Computed values

Crystal, Case, Method, Remark, Result
clean (0001) surface of titanium, "surface Ti atom (bonded to 9 Ti, and to S of the adsorbate; 0.2 Å above the adsorbate-free surface's top heavy atom; one of 2 alike) beside reacted EtSH (split into C2H5S (on Ti) and H (on Ti)), adsorbed at a surface density of 0.84 × 10¹⁴ per cm²", RPBE ΔSCF on r2SCAN+rVV10 geometries, "its lab check passed, but had no case like this; other products may be lower", "binding energy of the Ti 2p3/2 photoemission line (zero at the Fermi level, calibrated using one measured line) 453.83 eV; Ti 2p3/2 relative binding energy (substrate line set to zero) 0.10 eV"
"amorphous multicomponent oxide with In, Ga and Zn cations in a mole ratio of 2:1:3", "O atom (bonded to 2 In and 2 Zn; 2.97 Å from the defect) at an O vacancy holding two H (charge +2; as one H on metal and a hydroxyl; the missing O was bonded to 3 In and 1 Zn; nearest metals In at 2.1 Å, In at 2.1 Å, Zn at 2.5 Å, In at 2.6 Å and Zn at 3.2 Å)", r²SCAN, such values missed their lab check; a learned potential made the glass, oxygen-17 quadrupolar coupling C_Q -1.40 MHz; quadrupolar asymmetry parameter ηQ 0.80